Calculated properties

Formula	Symmetry	System	Theory	Remark	Result
hexagonal zirconium diboride	P6/mmm	vacancy-assisted Hf migration, on Zr's site, paired with a vacancy of Zr, rich limits set by the pure elements or spontaneous vacancies, ignoring other compounds	optB86b-vdW on r2SCAN geometries	the same calculation in r2SCAN missed its lab check; may not be converged with the cell's size; diffusion in real samples may be far faster	activation energy of diffusion with equilibrium vacancies, Zr-rich 11.51 eV; activation energy of diffusion with equilibrium vacancies, B-rich 8.35 eV
tetragonal TiAlN2	I41/amd	diffusion of the In_{N}-V_{N} complex, an ordered alloy	r²SCAN	this method missed its lab check; an upper bound; diffusion in real samples may be far faster	activation energy of diffusion with equilibrium vacancies, referenced to N2 5.92 eV
Ti2AlC	P63/mmc	Sb migration by the vacancy mechanism, on Al's site, paired with a vacancy of Al	PBEsol on r2SCAN geometries	the same calculation in r2SCAN missed its lab check; diffusion in real samples may be far faster	diffusion activation energy at the equilibrium vacancy concentration, bulk Al reference 3.71 eV
Cu	Fm-3m	Sb migration by the vacancy mechanism, on Cu's site, paired with a vacancy of Cu	r²SCAN	this method missed its lab check on differences between solutes	Q with thermal equilibrium vacancies 1.62 eV; diffusion activation energy at constant vacancy concentration 0.46 eV
AuAl2	Fm-3m	Ti migration by the vacancy mechanism, on Al's site, paired with a vacancy of Al, rich limits set by the pure elements or spontaneous vacancies, ignoring other compounds	RPBE on r2SCAN geometries	the same calculation in r2SCAN missed its lab check; diffusion in real samples may be far faster	activation energy of diffusion with equilibrium vacancies, Au-rich 1.74 eV; activation energy of diffusion with equilibrium vacancies, Al-rich 2.37 eV
cubic ScAl	Pm-3m	vacancy-assisted Ga migration, on Al's site, paired with a vacancy of Al, rich limits set by the pure elements or spontaneous vacancies, ignoring other compounds	PBEsol on r2SCAN geometries	the same calculation in r2SCAN missed its lab check; the whole cell distorts, so it may depend on the cell's size; an upper bound; diffusion in real samples may be far faster	activation energy of diffusion with equilibrium vacancies, Sc-rich 3.09 eV; activation energy of diffusion with equilibrium vacancies, Al-rich 4.03 eV
cubic OsAl	Pm-3m	vacancy-assisted Hf migration, starting from Hf on Os's site and a vacancy of Os, whose lowest pair has Hf moved to Al's site, rich limits set by the pure elements or spontaneous vacancies, ignoring other compounds	r²SCAN	this method missed its lab check; an upper bound; diffusion in real samples may be far faster	activation energy of diffusion with equilibrium vacancies, Os-rich 4.25 eV; activation energy of diffusion with equilibrium vacancies, Al-rich 3.36 eV
cubic niobium	Im-3m	vacancy-assisted Bi migration, on Nb's site, paired with a vacancy of Nb	RPBE on r2SCAN geometries	the same calculation in r2SCAN missed its lab check on differences between solutes	Q with thermal equilibrium vacancies 2.96 eV; diffusion activation energy at constant vacancy concentration 0.35 eV
hexagonal Ti2AlN	P63/mmc	vacancy-assisted Nb migration, on Al's site, paired with a vacancy of Al	PBEsol on r2SCAN geometries	the same calculation in r2SCAN missed its lab check; diffusion in real samples may be far faster	diffusion activation energy at the equilibrium vacancy concentration, bulk Al reference 4.05 eV
tetragonal titanium trialuminide	I4/mmm	vacancy-assisted Os migration, starting from Os on Al's site and a vacancy of Al, whose lowest pair has Os moved to Ti's site, rich limits set by the pure elements or spontaneous vacancies, ignoring other compounds	r²SCAN	this method missed its lab check; diffusion in real samples may be far faster	activation energy of diffusion with equilibrium vacancies, Ti-rich 3.04 eV; activation energy of diffusion with equilibrium vacancies, Al-rich 3.62 eV
cubic hafnium carbide	Fm-3m	vacancy-assisted Au migration, on Hf's site, paired with a vacancy of Hf, rich limits set by the pure elements or spontaneous vacancies, ignoring other compounds	optB86b-vdW on r2SCAN geometries	the same calculation in r2SCAN missed its lab check; an upper bound; a lower path may be missing; diffusion in real samples may be far faster	activation energy of diffusion with equilibrium vacancies, Hf-rich 9.98 eV; activation energy of diffusion with equilibrium vacancies, C-rich 8.56 eV
cubic zirconium carbide	Fm-3m	vacancy-assisted Pt migration, on Zr's site, paired with a vacancy of Zr, rich limits set by the pure elements or spontaneous vacancies, ignoring other compounds	RPBE on r2SCAN geometries	the same calculation in r2SCAN missed its lab check; a lower path may be missing; diffusion in real samples may be far faster	activation energy of diffusion with equilibrium vacancies, Zr-rich 9.45 eV; activation energy of diffusion with equilibrium vacancies, C-rich 8.57 eV